Simulation summary

## amorphous In-Ga-Zn-O (In:Ga:Zn = 2:1:3), O atom (of a hydroxyl; neighbours Zn at 1.98 Å (which has 4 O), In at 2.17 Å (6 O), Zn at 2.19 Å (5 O); H at 1.013 Å; 1.01 Å from the defect) at interstitial H (charge +1; as a hydroxyl; nearest metals Zn at 2.4 Å, Zn at 2.5 Å, In at 2.5 Å, Ga at 2.7 Å and In at 2.7 Å), 1 eV broadening, energy scale calibrated to ZnO's measured peak
r2SCAN with a full core hole results
remark: such values missed their lab check; a learned potential made the glass; includes a lasting rearrangement of the glass
O K-edge onset energy (σ = 0.25 Mb): 533.21 eV
normalized first moment of the O K-edge XAS spectrum over 528–548 eV: 539.70 eV
position of the 1st of 3 absorption peaks at the O K edge: 534.7 eV
position of the 2nd of 3 oxygen K-edge absorption peaks: 537.7 eV
energy of the 3rd of 3 peaks in the O K-edge XAS spectrum: 540.6 eV

## amorphous In-Ga-Zn oxide (In:Ga:Zn = 1:4:1), O atom (neighbours Ga at 1.82 Å (which has 4 O), Ga at 1.85 Å (4 O), Zn at 2.02 Å (5 O)), defect-free, quenched sample 6, 1 eV broadening, energy scale calibrated to ZnO's measured peak
r2SCAN with a full core hole results
remark: such values missed their lab check; a learned potential made the glass
O K-edge onset energy (σ = 0.25 Mb): 532.57 eV
normalized first moment of the O K-edge XAS spectrum over 528–548 eV: 538.99 eV
position of the 1st of 2 absorption peaks at the O K edge: 534.5 eV
position of the 2nd of 2 oxygen K-edge absorption peaks: 538.0 eV

## amorphous GaZnO_x (Ga/Zn = 5/1), O atom (neighbours Ga at 1.89 Å (which has 5 O), Ga at 1.90 Å (5 O), Zn at 1.90 Å (5 O)), defect-free, quenched sample 2, 1 eV broadening, energy scale calibrated to ZnO's measured peak
r2SCAN with a full core hole results
remark: such values missed their lab check; a learned potential made the glass
O K-edge onset energy (σ = 0.25 Mb): 532.13 eV
normalized first moment of the O K-edge XAS spectrum over 528–548 eV: 539.24 eV
position of the 1st of 4 absorption peaks at the O K edge: 534.3 eV
position of the 2nd of 4 oxygen K-edge absorption peaks: 537.1 eV
energy of the 3rd of 4 peaks in the O K-edge XAS spectrum: 541.3 eV
O K-edge XAS peak position (4th of 4 peaks): 545.4 eV

## amorphous In-Zn oxide (In:Zn = 2:1), O atom (neighbours Zn at 1.89 Å (which has 4 O), In at 2.16 Å (6 O), In at 2.21 Å (6 O)), defect-free, quenched sample 6, 1 eV broadening, energy scale calibrated to ZnO's measured peak
r2SCAN with a full core hole results
remark: such values missed their lab check; a learned potential made the glass
O K-edge onset energy (σ = 0.25 Mb): 530.99 eV
normalized first moment of the O K-edge XAS spectrum over 528–548 eV: 538.41 eV
position of the 1st of 3 absorption peaks at the O K edge: 532.9 eV
position of the 2nd of 3 oxygen K-edge absorption peaks: 537.0 eV
energy of the 3rd of 3 peaks in the O K-edge XAS spectrum: 541.6 eV

## amorphous In-Ga-Zn oxide (In:Ga:Zn = 3:1:2), O atom (neighbours Ga at 1.93 Å (which has 4 O), In at 2.23 Å (5 O), In at 2.24 Å (6 O), In at 2.31 Å (5 O)), defect-free, quenched sample 5, 1 eV broadening, energy scale calibrated to ZnO's measured peak
r2SCAN with a full core hole results
remark: such values missed their lab check; a learned potential made the glass
O K-edge onset energy (σ = 0.25 Mb): 532.08 eV
normalized first moment of the O K-edge XAS spectrum over 528–548 eV: 538.17 eV
position of the 1st of 2 absorption peaks at the O K edge: 533.5 eV
position of the 2nd of 2 oxygen K-edge absorption peaks: 539.0 eV

## amorphous In-Ga-Zn-O (In:Ga:Zn = 5:1:6), O atom (neighbours In at 2.11 Å (which has 5 O), In at 2.16 Å (5 O), In at 2.19 Å (6 O), Zn at 2.19 Å (5 O)), defect-free, quenched sample 5, 1 eV broadening, energy scale calibrated to ZnO's measured peak
r2SCAN with a full core hole results
remark: such values missed their lab check; a learned potential made the glass
O K-edge onset energy (σ = 0.25 Mb): 531.81 eV
normalized first moment of the O K-edge XAS spectrum over 528–548 eV: 538.23 eV
position of the 1st of 2 absorption peaks at the O K edge: 533.8 eV
position of the 2nd of 2 oxygen K-edge absorption peaks: 537.6 eV

## amorphous GaZnO_x (Ga/Zn = 1/5), O atom (neighbours Ga at 1.81 Å (which has 4 O), Zn at 1.95 Å (4 O), Zn at 1.95 Å (4 O); 3.22 Å from the defect) at an O vacancy (charge 0; the missing O was bonded to 1 Ga and 3 Zn; nearest metals Zn at 1.4 Å, Zn at 1.8 Å, Zn at 1.9 Å, Ga at 3.0 Å and Zn at 3.4 Å), 1 eV broadening, energy scale calibrated to ZnO's measured peak
LAK with a full core hole on r2SCAN geometries results
remark: such values missed their lab check; a learned potential made the glass; includes a lasting rearrangement of the glass
O K-edge onset energy (σ = 0.25 Mb): 531.96 eV
normalized first moment of the O K-edge XAS spectrum over 528–548 eV: 538.59 eV
position of the 1st of 3 absorption peaks at the O K edge: 534.4 eV
position of the 2nd of 3 oxygen K-edge absorption peaks: 537.8 eV
energy of the 3rd of 3 peaks in the O K-edge XAS spectrum: 543.0 eV

## amorphous In-Ga oxide (In:Ga = 1:5), O atom (neighbours Ga at 1.82 Å (which has 4 O), Ga at 1.87 Å (5 O), Ga at 2.01 Å (5 O)), defect-free, quenched sample 2, 1 eV broadening, energy scale calibrated to ZnO's measured peak
LAK with a full core hole on r2SCAN geometries results
remark: such values missed their lab check; a learned potential made the glass
O K-edge onset energy (σ = 0.25 Mb): 532.76 eV
normalized first moment of the O K-edge XAS spectrum over 528–548 eV: 538.97 eV
position of the 1st of 3 absorption peaks at the O K edge: 534.7 eV
position of the 2nd of 3 oxygen K-edge absorption peaks: 539.5 eV
energy of the 3rd of 3 peaks in the O K-edge XAS spectrum: 544.3 eV